Computed values

Q: What does r2SCAN give for Sb substituting for Si at the coincidence interface of tetragonal WSi$_2$(110) with Ta-terminated WC-type TaN(0001) (site of lowest segregation energy, one solute atom per 0.71 nm², near-coincidence match of 4:9 surface cells, in-plane rotation 0.2°, misfit accommodated by straining TaN 3.1% and 2.3%) (remark: an idealized interface, with no sites tried inside the TaN)?
A: The shortest Sb-Si distance from the solute is 2.64 Å, the shortest Sb-W distance from the solute is 2.69 Å, the shortest Sb-Ta distance from the solute is 2.73 Å, the Bader charge of solute Sb is -0.28 e and the atomic volume of the Sb solute (Voronoi) is 15.8 Å3.